r2SCAN ΔSCF on r2SCAN+rVV10 geometries run on H–Si(100)(2×1) with one Si–H bond per dimer atom, O atom (in O3Ru; bonded to Ru, and to Si of the surface) of reacted RuO4 (split into O2Ru (on Si) and 2 × O (on Si)), adsorption density 0.85 nm⁻² (remark: not checked against measurements; other products may be lower) finished: core-level O 1s binding-energy shift (relative to O bonded to Ru in gaseous RuO4) = -4.84 eV, initial-state part of the O 1s shift (relative to O bonded to Ru in gaseous RuO4) = -2.98 eV, final-state (screening) part of the O 1s shift (relative to O bonded to Ru in gaseous RuO4) = -1.86 eV
scalar-relativistic Hartree-Fock run on Al–Pd pair (neutral atoms, isolated), lowest electronic state found, relative to the separated-atom limit (remark: not checked against measurements) finished: interaction energy (1.1 Å apart) = 61.42 eV, interaction energy (1.2 Å apart) = 37.78 eV, interaction energy (1.3 Å apart) = 23.16 eV, interaction energy (1.4 Å apart) = 14.04 eV, interaction energy (1.5 Å apart) = 8.286 eV, interaction energy (1.6 Å apart) = 4.633 eV